| Formula | Symmetry | Method | Formation energy [eV/atom] |
|---|---|---|---|
| Sc4Ni2GaGe4 | C2/m | r2SCAN | -0.80 |
| potassium indium double tungstate | P$\bar{3}$m1 | r2SCAN | -2.24 |
| CaFeOSe | Pnma | r2SCAN | -1.83 |
| Sc$_{2}$MgZn$_{3}$ intermetallic | P$\bar{3}$m1 | r2SCAN | -0.35 |
| K$_{2}$NaInCl$_{4}$ (potassium sodium indium chloride) | P2/m | r2SCAN+rVV10 | -1.88 |
| RaNi$_{3}$V$_{2}$O$_{8}$(OH)$_{2}$ | R$\bar{3}$m | r2SCAN+U | -2.01 |
| NdPmBr$_{3}$ (neodymium promethium bromide) | C2/m | r2SCAN+rVV10 | -1.79 |
| IrAuZn$_{2}$ intermetallic | Cmmm | r2SCAN | -0.24 |
| La$_{2}$CuAgSi$_{2}$ (lanthanum copper silver silicide) | P$\bar{6}$m2 | r2SCAN | -0.63 |
| K$_{4}$Cu$_{3}$Br$_{10}$ (potassium copper bromide) | I4/mmm | r2SCAN+U+rVV10 | -1.13 |
| Tl5IBr4 | I4/mmm | r2SCAN+rVV10 | -0.87 |
| KTaSBr$_{4}$ | C2 | r2SCAN+rVV10 | -1.31 |